formula	theory	remark	result
the reaction CHCHCHCHCHCO* + O* → CCHCHCHCHCO* + OH* on Rh(111)	harmonic transition-state theory on r2SCAN+rVV10//rev-vdW-DF2	the same calculation in rev-vdW-DF2 missed its lab check on barriers; the slab's lower magnetic state isn't used	log10(kf/s⁻¹) at 200 °C, per site at unit coverages -0.8; log10(kf/s⁻¹) at 300 °C, per site at unit coverages 1.7; log10(kf/s⁻¹) at 400 °C, per site at unit coverages 3.4; log10 kb (s⁻¹ per site, unit coverages) at 300 °C 1.2
H-transfer step from adsorbed CH3OH to the Ru(10-15) surface, CH3OH* → CH3O* + H*	harmonic transition-state theory on RPBE//rev-vdW-DF2	-	log10 of the forward rate coefficient in s⁻¹ at 200 °C 8.8; log10 of the forward rate coefficient in s⁻¹ at 300 °C 9.5; log10 of the forward rate coefficient in s⁻¹ at 400 °C 10.0; log10 kb (s⁻¹ per site, unit coverages) at 300 °C 2.1; log10 γ at 300 °C, γ = reaction probability per gas-surface collision -3.5
the reaction H2O* + O* → 2 OH* on Mo(110)	harmonic transition-state theory on rev-vdW-DF2	this method missed its lab check on barriers; a lower minimum lies just before the saddle	log10(kf/s⁻¹) at 200 °C, per site at unit coverages 10.2; log10(kf/s⁻¹) at 300 °C, per site at unit coverages 10.5; log10(kf/s⁻¹) at 400 °C, per site at unit coverages 10.6
the reaction Al(CH3CH(CH2)CH3)2* → Al(CH3CH(CH2)CH3)* + CH3CH(CH2)CH3* on Al/Sc-terminated Al3Sc(111)	harmonic transition-state theory on RPBE//rev-vdW-DF2	-	log10 of the forward rate coefficient in s⁻¹ at 200 °C 4.5; log10 of the forward rate coefficient in s⁻¹ at 300 °C 6.0; log10 of the forward rate coefficient in s⁻¹ at 400 °C 7.1; log10 kb (s⁻¹ per site, unit coverages) at 300 °C 7.2
Cl-transfer step from adsorbed SiCl3 to the Cu(111) surface, SiCl3* → SiCl2* + Cl*	harmonic transition-state theory on optB88-vdW//rev-vdW-DF2	the same calculation in rev-vdW-DF2 missed its lab check on barriers	log10 of the forward rate coefficient in s⁻¹ at 200 °C 10.0; log10 of the forward rate coefficient in s⁻¹ at 300 °C 10.5; log10 of the forward rate coefficient in s⁻¹ at 400 °C 10.9; log10 kb (s⁻¹ per site, unit coverages) at 300 °C 10.3
dissociation of adsorbed CH3NH into adsorbed CH3 and NH on the Al-terminated Al3Ta(110) surface	harmonic transition-state theory on optB88-vdW//rev-vdW-DF2	the same calculation in rev-vdW-DF2 missed its lab check on barriers; the program warned about an electronic state	log10 of the forward rate coefficient in s⁻¹ at 200 °C -5.5; log10 of the forward rate coefficient in s⁻¹ at 300 °C -2.0; log10 of the forward rate coefficient in s⁻¹ at 400 °C 0.5; log10 kb (s⁻¹ per site, unit coverages) at 300 °C -7.2
dissociation of adsorbed CH3CHNHCH3 into adsorbed CH3CNHCH3 and an adsorbed H atom on Ni-terminated δ-Ni2Si(100) (axes b < a < c)	harmonic transition-state theory on rev-vdW-DF2	this method missed its lab check on barriers	log10 of the forward rate coefficient in s⁻¹ at 200 °C 7.1; log10 of the forward rate coefficient in s⁻¹ at 300 °C 8.3; log10 of the forward rate coefficient in s⁻¹ at 400 °C 9.2; log10 kb (s⁻¹ per site, unit coverages) at 300 °C 8.5
H-transfer step from adsorbed HCOO to the Ir(211) surface, HCOO* → CO2* + H*	harmonic transition-state theory on rev-vdW-DF2	this method missed its lab check on barriers; a much lower path may exist	log10 of the forward rate coefficient in s⁻¹ at 200 °C 2.2; log10 of the forward rate coefficient in s⁻¹ at 300 °C 4.1; log10 of the forward rate coefficient in s⁻¹ at 400 °C 5.5; log10 kb (s⁻¹ per site, unit coverages) at 300 °C 3.8